Computed values

Within HSE06 on r2SCAN geometries, a Ga atom (bonded to 4 O; 3.08 Å from the defect) at an O vacancy (charge +2; the missing O was bonded to 2 In, 1 Ga and 1 Zn; nearest metals Ga at 2.1 Å, In at 2.2 Å, In at 2.7 Å, Zn at 2.9 Å and Ga at 3.1 Å) in reduced-density amorphous InGaZnO₄ (ρ = 4.75 g cm⁻³) (remark: such values missed their lab check; a learned potential made the glass; includes a lasting rearrangement of the glass) is found to have a C_Q(⁷¹Ga) of 23.6 MHz.
Within transition-state theory on optB88-vdW//r2SCAN+rVV10, thiophene adsorbed on methyl-terminated amorphous SiO₂ with residual OH (2.8 Si-CH₃ and 1.4 OH per nm²), a model of SiOCH (1.45 nm² of surface per supercell) (remark: not checked against measurements; one patch of a glass that a learned potential made; the slab may have a lower form) is found to have an Arrhenius activation energy of molecular desorption at 250 °C of 0.61 eV, a base-10 logarithm of the rate constant for desorption of the intact molecule in s⁻¹ at 150 °C of 8.5, a base-10 logarithm of the rate constant for desorption of the intact molecule in s⁻¹ at 250 °C of 10.0, a base-10 logarithm of the rate constant for desorption of the intact molecule in s⁻¹ at 350 °C of 10.9 and a base-10 logarithm of the rate constant for desorption of the intact molecule in s⁻¹ at 450 °C of 11.5.